Mo3ReS8 (molybdenum rhenium sulfide) (space group #25) was studied in optB88-vdW, where its near-Fermi-level density of states (DOS, window half-width ≈ 0.4 eV) equals 0.241 states/eV per atom.
Within r²SCAN, WMo3Se3Te5 (space group Pm) (-1.5% biaxial strain in the (001) plane) is found to have a near-Fermi-level density of states (DOS, window half-width ≈ 0.4 eV) of 0.244 states/eV per atom.
VNbC2 (vanadium niobium carbide) (space group #227) was studied in DFT-LDA, where its near-Fermi-level density of states (DOS, window half-width ≈ 0.4 eV) equals 0.469 states/eV per atom.
skutterudite LaRu4P12 (-1.5% biaxial strain parallel to (001), zero out-of-plane strain) was studied in r²SCAN, where its near-Fermi-level density of states (DOS, window half-width ≈ 0.4 eV) equals 0.152 states/eV per atom.
As3Ga3N4Sb2 (space group P3m1) (at 2 GPa) was studied in r2SCAN+rVV10, where its near-Fermi-level density of states (DOS, window half-width ≈ 0.4 eV) equals 0.317 states/eV per atom.
TaCo6Ge6 (tantalum cobalt germanide) (space group #191) (+2% [1-100] uniaxial strain) was studied in r²SCAN, where its near-Fermi-level density of states (DOS, window half-width ≈ 0.4 eV) equals 0.587 states/eV per atom, its strain energy Es equals 4.440 meV/atom and its σ (uniaxial, tension positive) equals 5.567 GPa.
Within GGA-PBEsol, Fe5Pt3Ni4 (space group Pm) (-1.2% biaxial strain in the (001) plane) is found to have a near-Fermi-level density of states (DOS, window half-width ≈ 0.4 eV) of 1.002 states/eV per atom, a spin polarization ratio near the Fermi energy of -30.00 %, a highest spin moment of any atom of 2.783 μ_B, a strain energy Es of 4.363 meV/atom and an average in-plane stress (tensile positive) of -4.907 GPa.
Sn4S3Se2Te3 (space group Pm) (-3.6% uniaxial strain along [010], other dimensions held) was studied in PBE+D3(BJ), where its near-Fermi-level density of states (DOS, window half-width ≈ 0.4 eV) equals 0.319 states/eV per atom, its strain energy Es equals 9.074 meV/atom and its σ (uniaxial, tension positive) equals -2.788 GPa.
Within GGA-PBE, CaNi4S8 (space group R-3m) (remark: not the ground state) is found to have a near-Fermi-level density of states (DOS, window half-width ≈ 0.4 eV) of 0.503 states/eV per atom, a spin polarization ratio near the Fermi energy of 32.47 % and a highest spin moment of any atom of 0.884 μ_B.
Ti2VCN2 (space group #12) ((100) in-plane biaxial strain of -0.5%) was studied in DFT-LDA, where its near-Fermi-level density of states (DOS, window half-width ≈ 0.4 eV) equals 0.422 states/eV per atom, its strain energy Es equals 0.862 meV/atom and its average in-plane stress (tensile positive) equals -3.181 GPa.
Pt4SSe5Te2 (space group #156) was studied in GGA-PBE, where its near-Fermi-level density of states (DOS, window half-width ≈ 0.4 eV) equals 0.291 states/eV per atom.
TiTa2IrCo8 (space group Cm) (-1% biaxial strain in the (001) plane) was studied in GGA-PBE, where its near-Fermi-level density of states (DOS, window half-width ≈ 0.4 eV) equals 1.106 states/eV per atom, its strain energy Es equals 4.388 meV/atom and its average in-plane stress (tensile positive) equals -5.687 GPa.